Simulation summary

Calculations on BiInTeO6 (P312) with Meep, on r2SCAN with the gap of HSE06 yield a zone efficiency of a planar lens at 633 nm of 36.8 %.
Calculations on InPO4 (Pnma, #62) with Meep, on r2SCAN with the gap of HSE06 yield a zone efficiency of a planar lens at 633 nm of 12.9 %.
Calculations on MgZn4Te5 (I-4) with Meep, on r2SCAN with the gap of HSE06 yield a zone efficiency of a planar lens at 633 nm of 77.6 %.
With Meep, on r2SCAN+rVV10 with the gap of HSE06, we obtain for BiInTa2O8 (P-1, #2) a zone efficiency of a planar lens at 633 nm of 43.7 %.
Calculations on NaPb2BiO6 (R3, #146) (gap: G0W0, wavelength: 633, pitch: 285, height: 316) with Meep, on r2SCAN with the gap of G0W0@r2SCAN yield a zone efficiency of a planar lens at 633 nm of 78 %.
Calculations on Ta2Mo2O11 (R-3m, #166) with Meep, on r2SCAN+rVV10 with the gap of HSE06 yield a zone efficiency of a planar lens at 633 nm of 33 %.
With Meep, on r2SCAN+rVV10 with the gap of HSE06, we obtain for SrReN3 (C2/c) a zone efficiency of a planar lens at 633 nm of 67.6 %.
Calculations on Mg2CdZn2S5 (I-4m2) with Meep, on r2SCAN with the gap of HSE06 yield a zone efficiency of a planar lens at 633 nm of 39.4 %.